Calculated properties

VHfN$_{2}$ [P4/mmm, tetragonal], -1.2% uniaxial strain along [100] | r2SCAN (remark: not the ground state) | magnetic moment 0.52 μB/atom
CoMgGeO$_{4}$ [Imma, orthorhombic], +1% biaxial strain in the (010) plane | r2SCAN | magnetic moment 0.00 μB/atom
CaMnAsBi [I4/mmm, tetragonal], +1.5% biaxial strain in the (001) plane | LDA | magnetic moment 0.00 μB/atom
TaVSe$_{4}$ [P$\bar{6}$m2, hexagonal], -0.8% biaxial strain in the (0001) plane | PBE+rVV10L | magnetic moment 0.15 μB/atom